DFT results

Within DFT (r2SCAN), tetragonal In₂BaSb (P4mm, no. 99) is found to have a lattice parameter along the a axis of 4.594 Å and a lattice constant c of 6.442 Å. cubic Co₁₆Ti₁₅Lu (Fm3̄m, no. 225) was studied in DFT (r2SCAN), where its lattice parameter along the a axis equals 12.03 Å. Within DFT (r2SCAN), Cd substituting for Mg (next to 6 Mg, 4 Sr and 2 Zn) in SrMg4Zn (Pmma) (1 in 16) is found to have a lattice parameter along the a axis of 8.388 Å, a cell length b of 4.563 Å, a lattice constant c of 7.918 Å, a doped-site bond distance d_avg, averaged over the 12 nearest neighbours of 3.302 Å and a volume change per atom of -1.005 %. Pd substituting for Co (site 1 of 2) in Fe13Co2Ni (P4/mmm) (1 in 4) was studied in DFT (r2SCAN), where its lattice parameter along the a axis equals 5.732 Å, its lattice constant c equals 5.721 Å, its doped-site bond distance d_avg, averaged over the 8 nearest neighbours equals 2.546 Å and its volume change per atom equals 1.703 %. The point defect Au_Ni (6-fold site) in hexagonal AlNiZr (P6̄2m, no. 189) (11.1% Au) was studied in DFT (r2SCAN), where its lattice parameter along the a axis equals 6.878 Å, its lattice constant c equals 3.552 Å, its doped-site bond distance d_avg, averaged over the 6 nearest neighbours equals 2.566 Å and its volume change per atom equals 2.155 %. The point defect Pb_Al in monoclinic AlInScN₃ (P2/m, no. 10) (1 in 4) was studied in DFT (r2SCAN), where its lattice parameter along the a axis equals 5.537 Å, its cell length b equals 3.229 Å, its lattice constant c equals 7.799 Å, its doped-site bond distance d_avg, averaged over the 6 nearest neighbours equals 2.403 Å and its volume change per atom equals 7.095 %. The point defect Mn_Co in L10 PtCo (P4/mmm, no. 123) (6.25% Mn) was studied in DFT (PBEsol), where its lattice parameter along the a axis equals 2.664 Å, its lattice constant c equals 3.669 Å, its doped-site bond distance d_avg, averaged over the 12 nearest neighbours equals 2.660 Å and its volume change per atom equals 0.546 %. tetragonal TiSc₄As₅ (I4/m, no. 87) was studied in DFT (r2SCAN), where its lattice parameter along the a axis equals 8.543 Å, its lattice constant c equals 5.411 Å, its mass per unit volume equals 5.065 g/cc, its mean NN distance equals 2.667 Å and its minimum nearest-neighbour distance equals 2.636 Å.